Simulation summary

crystal; space group; case; theory; remark; result
CoO* + * → Co* + O* on Co(0001), with * a surface site; -; -; harmonic transition-state theory on optB88-vdW//rev-vdW-DF2; "the same calculation in rev-vdW-DF2 missed its lab check on barriers; the saddle has no imaginary mode on a rigid slab"; "log₁₀ of the forward rate constant kf (s⁻¹) at 200 °C 11.8; log₁₀ of the forward rate constant kf (s⁻¹) at 300 °C 11.9; log₁₀ of the forward rate constant kf (s⁻¹) at 400 °C 12.0; log10 of the reverse reaction rate per site in s⁻¹ at unit coverages and 300 °C 9.9"
α-cristobalite SiO2(101) with 4.9 single silanols per nm²; -; "band of the Si-O stretch of OH bonded to Hf and Si (mixed with the motion of the slab's own bonds; one mode per cell) at the reacting site after the step O-HfCl3* + NH3 → O-HfCl2(NH2)* + HCl (earlier: HfCl4 binds at O-H and loses Cl as HCl), 1.6 nm² cell"; rev-vdW-DF2; "not checked against measurements; the product may have lower forms"; per-cell infrared absorption intensity for light polarized normal to the surface 59 km/mol
the gas-phase reaction TiF4(OH2) → TiF4 + H2O; -; -; r2SCAN-D4//PBE0-D3(BJ); not checked against measurements; BDE at 298 K 49.4 kJ/mol
single Mo adatom on a 1-ML pseudomorphic Co overlayer on Ru(0001); -; -; r2SCAN+rVV10; "this method missed its lab check on metal adatoms; the adatom is metastable, as it's lower once it enters or rearranges the surface; it's partly embedded in the top layer; the program warned about an electronic state; the added element's arrangement is assumed"; adsorption energy relative to the free atom (negative = bound) -4.352 eV
cadmoselite (CdSe); -; Cu atom occupying a Cd lattice site; r2SCAN+rVV10; -; "d_min(Cu–Se), q = 0 2.43 angstrom; Δr(Cu) from the lattice site, q = 0 0.03 angstrom"
dissociation of an isolated ReCl5 molecule into ReCl4 and Cl⁻ upon capture of a free electron; -; -; r2SCAN-D4//ωB97X-D3(BJ); not checked against measurements; thermochemical onset at 0 K -0.68 eV
α-AlF3(01-12) at its fivefold site; -; reaction Al(NMe3)* + NMe3(g) → Al(NMe3)2* at a top Al atom (originally bonded to 5 F), 1.92 nm² cell; rev-vdW-DF2//r2SCAN+rVV10; "not checked against measurements; a state may be metastable"; reaction energy of the ligand's uptake 0.97 eV
In-Ga-Zn oxide (amorphous, 1:1:2 metal atomic ratio); -; "O atom (bonded to 2 Ga and 1 Zn; 3.72 Å from the defect) at an O vacancy (charge 0; the missing O was bonded to 1 In, 1 Ga and 2 Zn; nearest metals Zn at 1.8 Å, Ga at 2.1 Å, In at 2.5 Å, Zn at 2.6 Å and Zn at 2.9 Å)"; r²SCAN; "not checked against measurements; a learned potential made the glass; with the core hole its sign may differ"; "initial-state O 1s core-level shift (CLS) from the mean O binding energy in the defect-free film -0.32 eV; initial-state ΔBE(O 1s) vs. the same atom without the defect -0.17 eV"
clean Si(100)-p(2×2) buckled-dimer surface after addition of 3.4 HF per nm²; -; recoil ejection of F from the surface, T = 0 K, cell area A = 1.18 nm², E_recoil = 6.819 eV, outward and ⊥ surface, outermost F bound to 1 surface Si, single trajectory; r2SCAN molecular dynamics; -; "restoring force on F at 6.76 fs 3.95 eV/Å; restoring force on F at 14.87 fs 2.99 eV/Å; restoring force on F at 23.87 fs 2.22 eV/Å; restoring force on F at 35.87 fs 1.18 eV/Å; restoring force on F at 50.87 fs 0.55 eV/Å; restoring force on F at 67.37 fs 0.29 eV/Å"
product-side complex in the gas-phase protolytic ligand exchange IrF6 + HI → IrF5I + HF; -; quartet state; ωB97X-D3(BJ); -; spin density summed over the first reactant's atoms 2.13
Ta2AlC MAX phase; P63/mmc, No. 194; after r2SCAN structural relaxation; LAK + Boltzmann transport with a constant mean free path; not checked against measurements; "three-axis average of the transverse orbital MR at a field-mean free path product of 100 T nm 0.79 %; three-axis average of the transverse orbital MR at a field-mean free path product of 1000 T nm 31 %; longitudinal orbital MR ratio [ρ(B) − ρ(0)]/ρ(0) at Bℓ = 100 T nm, three-axis mean 0.44 %; longitudinal orbital MR ratio [ρ(B) − ρ(0)]/ρ(0) at Bℓ = 1000 T nm, three-axis mean 12 %"
monoclinic HfO2; P21/c, No. 14; Zr atom occupying a Hf lattice site complexed with an interstitial H atom, total magnetic moment 0 μB for q = +1 and 1 μB for q = 0; DD-r2SCAN; one charge is never the lowest (negative U); "ε(+/0) − Ev 5.62 eV; donor ionization energy (+/0) 0.96 eV"
one Ag atom on free-standing pristine monolayer 1H-MoS2, at 2% biaxial tension; -; at the transition state for passing through; r2SCAN+rVV10; -; "absolute out-of-plane displacement from the sheet mid-plane 0.00 angstrom; Ag Bader charge 0.21 e; Hirshfeld magnetic moment of Ag 0.04 μ_B; net spin magnetization 1 μ_B; shortest Ag–S interatomic distance 2.40 angstrom; shortest Ag–Mo interatomic distance 2.49 angstrom"
zinc blende Si0.5Ge0.5; -; missing Ge atom, an ordered alloy, charge -1, spin 1/2, about Cs symmetry, nucleus: Ge with 4 Si at 2.40 to 2.46 Å, 2.46 Å from the atom with the most spin; DD-PBE0 on HSE06 geometries; "a lower, rearranged state exists; the state is in doubt; the ground state is unsure; the isotropic part lacks core polarization"; "⁷³Ge isotropic HF parameter a -18.0 MHz; ⁷³Ge anisotropic hf coupling A_aniso (A∥ = A_iso + 2A_aniso) -2.53 MHz"
cubic Y2O3; -; interstitial Pt atom; r2SCAN with HSE06 band edges; "a further charge may be stable; a lower state may be missing"; maximum stable charge state, q_max 4 e
amorphous InGaZnO4 with 6.9 OH groups/nm²; -; "C atom (in C4H10Al; bonded to 3 H and C; C-C 1.54 Å) of reacted AlEt3 (split into C4H10Al (on O) and C2H5 (on Ga)), surface concentration Γ = 0.86 nm⁻²"; PBEsol ΔSCF on r2SCAN+rVV10 geometries; "not checked against measurements; one small patch, and a learned potential made the glass; the surface is metastable, as it has a lower form; other products may be lower"; C 1s binding energy shift relative to C bonded to 3 H and C in gas-phase AlEt3 -0.55 eV
bare W(110); -; "reaction Hf(NMe2)4 → C8H23HfN4* + H* (by C-H scission; Hf(NMe2)4 = tetrakis(dimethylamido)hafnium) at a full inhibitor layer of methoxytrimethylsilane (bound by SiMe3(OMe) → SiC4H11O* + ½ H2; 2.7 per nm²), less one molecule per cell,, 1.48 nm² cell, gas at 10 Pa"; transition-state theory on optB88-vdW//r2SCAN+rVV10; "not checked against measurements; assumes that the H is carried off; its electronic state is in doubt; with estimated vibrations"; "log10 of the net rate per site in s⁻¹ at 150 °C, for this reaction in the absence of competing ones -0.2; log10 of the net rate per site in s⁻¹ at 250 °C, for this reaction in the absence of competing ones -1.4; log10 of the net rate per site in s⁻¹ at 350 °C, for this reaction in the absence of competing ones -2.2"
F dopant at the O site of amorphous In-Ga-O with cation ratio In:Ga = 2:1; -; charge -1, as a fluoride ion, with two electrons trapped near it, with F bonded to In at 2.12 Å, In at 2.25 Å, In at 2.30 Å; r²SCAN; a learned potential made the glass; "ω_max of the defect (harmonic, host fixed) 417 cm-1; Bader charge on that F atom -0.80 e"
clean (111) surface of copper; -; reaction Ru(EtCp)(NC4H4) → Ru(NC4H4)* + EtCp* (Ru(EtCp)(NC4H4) = (ethylcyclopentadienyl)(pyrrolyl)ruthenium), 0.88 nm² supercell; r2SCAN+rVV10; "this method missed its lab check on barriers; crowded by its periodic images; the saddle may be that of another motion"; apparent barrier (transition state vs. separated reactants) 0.81 eV
reaction chd* → cyclo[CH2CHCHCHCHCH]* + H* on Si-terminated hexagonal MoSi2(10-11); -; chd: 1,3-cyclohexadiene; harmonic transition-state theory on r2SCAN+rVV10//rev-vdW-DF2; the same calculation in rev-vdW-DF2 missed its lab check on barriers; "log₁₀ of the forward rate constant kf (s⁻¹) at 200 °C 1.7; log₁₀ of the forward rate constant kf (s⁻¹) at 300 °C 3.7; log₁₀ of the forward rate constant kf (s⁻¹) at 400 °C 5.1; log10 of the reverse reaction rate per site in s⁻¹ at unit coverages and 300 °C 5.3; log10 of the reactive sticking probability at 300 °C -0.3"
gaseous MoCl5(PH3); -; -; PBE0-D3(BJ); -; "dipole moment 3.16 D; orbital energy of the HOMO -7.38 eV; theoretical frontier orbital energy gap 2.59 eV; ZPE 90.3 kJ/mol; entropy at 298 K and standard pressure 481 J/(mol K); strongest infrared absorption peak, harmonic wavenumber 377 cm-1"
an SnS-type monolayer of GeSe; -; at +2% strain along the zigzag axis with the other axis held, relaxed from a polar start; LDA; not checked against measurements; "valence band edge referenced to the upper vacuum level -4.659 eV; vacuum-aligned CBM (top-side vacuum reference) -3.741 eV"
amorphous Si3N4 with surface densities of 4.3 NH2 and 4.3 NH per nm²; -; "reaction [C2H3O2]* + MoO2Cl2 → Cl* + [C2H3O2]MoO2Cl at a full inhibitor layer of acetic acid (bound by AcOH + NH2* → C2H3O2* + NH3; 4.3 per nm²), 1.16 nm² supercell"; ωB97M-V//r2SCAN+rVV10; "not checked against measurements; its edge-sharing tetrahedra may be unusually reactive; one patch of a glass that a learned potential made; the slab has a lower form"; reaction energy between isolated reactants and isolated products 0.45 eV
amorphous Al2O3 with 7.2 F per nm²; -; "surface Al atom (bonded to 4 O and 2 F; 2.7 Å below the surface's top heavy atom)"; PBEsol ΔSCF on r2SCAN+rVV10 geometries; "its lab check passed, but had no case like this; one small patch, and a learned potential made the glass; the surface is metastable, as it has a lower form; its calibration, in a metal, may not carry over"; Al 2p3/2 BE (vs. E_vac, one-point calibration to experiment) 81.63 eV
Al2La; Fd-3m, No. 227; La_Al–V_Al defect complex; r²SCAN; not checked against measurements; binding energy for Al vacancy and La on Al's site (positive if bound) 0.81 eV
B4 AlN with 4.17% cation deficiency and 4.17% nitrogen deficiency in the form of charge-compensating vacancies; -; stress-free Al46N46 supercell, lowest-barrier unconstrained polarization reversal pathway found in 48 f.u.; r²SCAN; not checked against measurements; ferroelectric switching barrier 50.1 meV per formula unit
near-interface Si dangling-bond defect backed by one N and two C at nitrided SiO2 on 4H-SiC(11-20); -; 0.6 Å into the 4H-SiC from interface 2, total charge 0, reaction: Si• + HF → Si-F + H; HSE06 + transition-state theory with a kT/h prefactor; "one path at one site in one model; not checked against measurements"; "log10 of the ZPE-corrected forward rate constant in s⁻¹ at 125 °C 4.8; log10 of the ZPE-corrected forward rate constant in s⁻¹ at 400 °C 8.4; base-10 logarithm of the reverse rate constant (s⁻¹) including zero-point energy at 125 °C -8.9; base-10 logarithm of the reverse rate constant (s⁻¹) including zero-point energy at 400 °C 0.3"
O_i in a-Ga2O3; -; at a site where it rests at charge 0 as a peroxide ion, with O bonded to Ga at 2.14 Å, Ga at 2.16 Å, and O bonded to Ga at 1.84 Å; HISS; "a learned potential made the glass; not checked against measurements, and a related check on crystals missed; a single hole may be bound too weakly; one site in one model"; correlation energy U -1.11 eV
SiO2 on Si(001) (model 2); -; "Si atom (bonded to 3 O at 1.64 to 1.65 Å and 1 Si at 2.49 Å; 1.4 Å from the defect's centre; 4.1 Å into the amorphous SiO2 from the interface) at an O vacancy (charge 0; 5.2 Å into the amorphous SiO2 from the interface) in a stack"; r2SCAN ΔSCF on HSE06 geometries; "atoms' shifts narrowly missed their lab check; one small model of the interface; the frozen core made Si's shifts 12% too large in test molecules; includes this model's interface dipole"; Si 2p CLS vs. the average BE inside defect-free Si 3.61 eV
gas-phase dissociative electron attachment e⁻ + mmp → CH3OCH2C(O)CH3 + CH3⁻; -; parent molecule: 1-methoxy-2-methyl-2-propoxyl radical; r2SCAN-D4//ωB97X-D3(BJ); not checked against measurements; thermochemical onset at 0 K 0.38 eV
dissociation of gaseous Mn(CO)3 into Mn(CO)2 and CO; -; -; B2GP-PLYP-D3(BJ)//ωB97X-D3(BJ); "not checked against measurements; spin-contaminated"; BDE(0 K) 0.71 eV
non-crystalline SiCN hydrogenated to 21 at.% H (cell formula Si46N32C26H28); -; reaction Si-N + HF → Si-F + H-N of one molecule with one Si-N bond, one site chosen for a low TS energy: bond length 1.81 Å, Si under attack bound to 2 N and 2 C, departing N bound to 3 Si at 95° and 130° from the bond; r2SCAN+rVV10; "the glass is a bond-switching model; this glass's gap and easiest reactions may be those of defects"; "zero-point correction ΔE_ZPE for the intact molecule adjacent to the bond before reaction (vs. isolated molecule and pristine glass) 0.03 eV; ZPE-corrected minus uncorrected reaction energy (both measured from the free gas and the empty glass) 0.14 eV"